r²SCAN run on MgZnCd2Te4 in Amm2, No. 38 finished: density = 5.168 g/cm³, mean distance to the nearest neighbour = 2.735 Å, lattice constant a = 4.537 Å, lattice constant b = 9.098 Å, lattice constant c = 12.84 Å, mean distance from Zn to its 4 nearest neighbours = 2.691 Å
OFR2 run on Mg2Cd3Te5 in I-4m2 finished: volume = 33.6 Å³ per atom
AM05+U run on MgLu3Y2 in P4/mmm, No. 123 finished: volume = 28.1 Å³ per atom
SevenNet-0 (machine-learned potential) run on RbYSeTe in R3m finished: formation energy = -1.59 eV per atom
r²SCAN run on HfZrAsP in R3m, No. 160 finished: density of states within about 0.2 eV of the Fermi level = 0.141 states/eV per atom
GGA-PBEsol run on GaAl5PAs5 in P3m1, +2.4% biaxial strain in the (0001) plane, other dimensions held (remark: without LO-TO splitting) finished: highest zone-center phonon frequency = 417 cm⁻¹
HSEsol+SOC run on HfZrTiSe6 in Cm, No. 8 finished: theoretical band gap = 0.41 eV
optPBE-vdW run on Ga2IBr in C2/m, No. 12 (remark: doubtful: the gap is so narrow that the bands may be inverted) finished: mean electron effective mass = 0.09 electron masses
GGA-PBEsol run on InAlP2 in P-4m2, No. 115, +1.5% biaxial strain parallel to (110) finished: volume = 23.1 Å³ per atom
HSE run on Ba4PbO5 in I4 finished: formation energy = -2.25 eV per atom
GGA-PBEsol run on Ge2Si3C3 in P3m1, No. 156, [11-20]–[1-100] shear strain: +1.5% finished: lowest optical phonon at the zone centre (negative if imaginary) = 45.68 cm⁻¹
HSEsol run on AlB3P2As2 in P3m1, No. 156 finished: bulk modulus = 128 GPa
HISS run on Na2In2OSe3 in C2, No. 5 (remark: doubtful) finished: hole mass (harmonic mean over directions) = 0.759 m_e
PET-OMAD-S (machine-learned potential) run on hexagonal close-packed Ru (remark: without LO-TO splitting) finished: highest zone-center phonon frequency = 254 cm⁻¹
r²SCAN run on RbMg4Sb3 in P4/mmm, No. 123, pressure: 4 GPa finished: volume = 27.7 Å³ per atom
GGA-PBEsol run on Li2CdSiSe2Te2 in C2, No. 5 (remark: without LO-TO splitting) finished: highest zone-center phonon frequency = 419 cm⁻¹
HSE run on FrRbK2OI2 in I4mm, No. 107 finished: theoretical smallest direct gap = 2.366 eV
r²SCAN+D4 run on Li2BaSiS4 in I-42m, No. 121 finished: static dielectric constant = 8.4
DFT-LDA run on NbCo2Zn in Fm-3m, +1.2% biaxial strain in the (001) plane finished: net magnetic moment = 0.00 μB per atom
PET-OMAD-S (machine-learned potential) run on Ta5Mo2 in R-3m, No. 166 finished: shear modulus (Hill average) = 49.78 GPa, Young's modulus (Hill average) = 137.7 GPa, elastic constant C11 = 255.6 GPa, elastic constant C12 = 167.2 GPa, elastic constant C13 = 163.3 GPa, elastic constant C33 = 269.3 GPa
optB88-vdW run on TiMoS4 in R3m, No. 160 finished: formation energy = -1.24 eV per atom
GGA-PBEsol run on NbWGe2Si2 in Cmmm finished: resistivity at 300 K = 14.2 μΩ cm
r²SCAN run on Cd3HgSSe3 in Amm2, No. 38 finished: mean electron effective mass = 0.06 electron masses
GGA-PBEsol run on CdZnS2 in R3m, No. 160, -2.4% [0001] uniaxial strain finished: lowest optical phonon at the zone centre (negative if imaginary) = 49.83 cm⁻¹